Simulation summary

Sc3SiC [Pm-3m], Sn substituting for Si, 1 in 7 by r²SCAN+rVV10 -> density of states within about 0.4 eV of the Fermi energy 0.426 states/eV per atom